Computed values

Calculations on H interstitial in low-density amorphous InGaZnO<sub>4</sub> (5.24 g/cm³) (defect charge -1, H bridging two In at 1.79 and 1.92 Å, H to nearest O 2.35 Å) with DFT (r2SCAN) (remark: a learned potential made the glass; this method's wavenumbers just missed their lab check) yield a frequency of the highest harmonic H mode of 1641 cm-1 and a Bader charge of the hydrogen atom of -0.41 e.